Computed values

Task: estimate the DFT (LDA) result for intermetallic Ni<sub>2</sub>Sn<sub>3</sub> (space group R-3c) (remark: without LO-TO splitting).
Answer: ω<sub>max</sub>(Γ) 248 cm^-1

Task: estimate the PET-OMAD-S (machine-learned potential) result for cesium indium bromide (CsInBr<sub>2</sub>) (space group C2/c) (remark: without LO-TO splitting).
Answer: ω<sub>max</sub>(Γ) 103 cm^-1

Q: What does PET-OMAD-S (machine-learned potential) give for intermetallic La<sub>6</sub>GaSn<sub>2</sub> (space group P-62m) (remark: without LO-TO splitting)?
A: The ω<sub>max</sub>(Γ) is 197 cm^-1.

Q: What does PET-OMAD-S (machine-learned potential) give for intermetallic La<sub>2</sub>AgCu (space group P4/mmm) (remark: without LO-TO splitting)?
A: The ω<sub>max</sub>(Γ) is 115 cm^-1.

Task: estimate the DFT-PBEsol result for intermetallic TiTaMoCo (space group F-43m) (remark: without LO-TO splitting).
Answer: ω<sub>max</sub>(Γ) 259 cm^-1

Task: estimate the PET-OMAD-S (machine-learned potential) result for intermetallic Au<sub>2</sub>In (space group Cmc2<sub>1</sub>) (remark: without LO-TO splitting).
Answer: ω<sub>max</sub>(Γ) 152 cm^-1

Q: What does SevenNet-l3i5 (machine-learned potential) give for intermetallic W<sub>5</sub>Ag (space group Cmmm) (remark: without LO-TO splitting)?
A: The ω<sub>max</sub>(Γ) is 196 cm^-1.

Q: What does SevenNet-l3i5 (machine-learned potential) give for hafnium chromium nitride (Hf<sub>3</sub>Cr<sub>2</sub>N<sub>5</sub>) (space group I4/mmm) (remark: without LO-TO splitting)?
A: The ω<sub>max</sub>(Γ) is 578 cm^-1.

Task: estimate the MEAM (force field) result for intermetallic PdNi<sub>4</sub> (space group C2/m) (remark: without LO-TO splitting).
Answer: ω<sub>max</sub>(Γ) 269 cm^-1